First-principles data

crystal; space group; system; method; remark; ionization potential [eV]; measured
SnGeO₄(001); Pmmm, No. 47; 9.8 Å thick; DFT (r2SCAN); -; 6.99; -
CdInPSe; -; (11-20) film, roughly 8 angstroms thick, using the ordered phase's crystallographic axes; WC; -; 5.49; -
TeO₃; C2/m, No. 12; sheet, 1L; N12-SX; -; 10.59; -
CsAuC₂(110); P4/mmm, No. 123; 13.4 Å thick; DFT (PBEsol); -; 4.52; -
CdSe(001); P4₂/mnm, No. 136; 8.6 Å thick; HSEsol; -; 6.37; CdSe (P63mc): ionisation energy = 6.65 eV
Mg₄NiO₅(100); C2/m, No. 12; 12.8 Å thick; hybrid DFT (HSE06); -; 4.08; -
Zr₃SSe₅; P31m, No. 157; sheet, 2 monolayers; r2SCAN-L; -; 5.88; -
Rb4OBr2; I4/mmm; (100) surface, 13.5 Å film; DFT-LDA; -; 2.61; -
KLiZnTe₂(100); C2/m, No. 12; 6.0 Å thick; SCAN+rVV10; -; 3.94; -
H₂P₂ZrO₆; -; N_O in a sheet, 1 in every 18 substituted; r2SCAN+rVV10; doubtful; 6.33; -
LaCu2InO4; P-3m1; (11-20) surface, 9.0 Å film; hybrid DFT (HSE06); -; 4.71; -
NaO(010); Immm, No. 71; 14.5 Å thick; DFT (PBEsol); -; 3.72; -